Calculated properties

At the DFT-r2SCAN level, a (11-20)-oriented slab of BaAuGa2 (about 9 Å thick (on the ordered crystal's own axes), with In for the outermost Ga) shows a work function φ of 3.53 eV. According to DFT-r2SCAN, ScVFe2 (110) [P4/mmm, tetragonal] (4.1 Å film) (remark: doubtful) has a work function φ of 3.63 eV. At the DFT-r2SCAN level, YSc2Pd3 (101) [P4/mmm, tetragonal] (9.4 Å film) shows a work function φ of 3.41 eV. According to DFT-PBEsol, the (001) surface of RhTaO4 [P2/c] (7.7 Å film) has a work function φ of 5.63 eV. At the DFT-PBEsol level, the (100) surface of Rh3GeBi2 [Cmc21] (11.6 Å film) shows a work function φ of 4.31 eV. At the DFT-r2SCAN level, a (110)-oriented slab of MgCu2In (about 11 Å thick, with Ag for the outermost Cu) (remark: doubtful) shows a work function φ of 4.32 eV. According to DFT-HSE06, NiAuSn6 (10-10) [R-3, rhombohedral] (5.5 Å film) has a work function φ of 4.31 eV. According to DFT-r2SCAN, the (110) surface of Au2AgAl [P4/mmm] (4.4 Å film) has a work function φ of 4.52 eV. According to DFT-PBEsol, Fe3Al2Ge (10-10) [P6_3/mmc, hexagonal] (8.4 Å film) has a work function φ of 4.49 eV. According to PBEsol+SOC, Co2AgAl4 (11-20) [R-3m, rhombohedral] (4.2 Å film) has a work function φ of 4.28 eV. According to DFT-PBEsol, the (001) surface of YAu3 [Pmmn] (15.3 Å film) has a work function φ of 3.70 eV. According to DFT (LDA), the (11-20) surface of Ti4AlSnC2 [P-6m2] (7.7 Å film) has a work function φ of 3.41 eV.